Computed values

Task: estimate the r2SCAN+rVV10 result for CdRbBrCl2 (space group P4/mbm).
Answer: density 4.06 g/cm³, energy above competing phases 18 meV/atom and cohesive energy 2.92 eV/atom

Q: What does LDA give for NiSe (space group Cmcm)?
A: The density is 7.45 g/cm³, the energy above competing phases is 63 meV/atom and the states at Fermi level is 0.49 per eV per atom.
Experimentally, NiSe (mäkinenite, R3m) has a density of 7.23 g/cm³.

Task: estimate the r2SCAN result for IrNiP6 (space group C2/m).
Answer: density 5.80 g/cm³, energy above competing phases 38 meV/atom, cohesive energy 4.51 eV/atom and states at Fermi level 0.35 per eV per atom

Task: estimate the r2SCAN+rVV10 result for Be3MgTe4 (space group P-4m2).
Answer: density 4.69 g/cm³, energy above competing phases 39 meV/atom and cohesive energy 3.50 eV/atom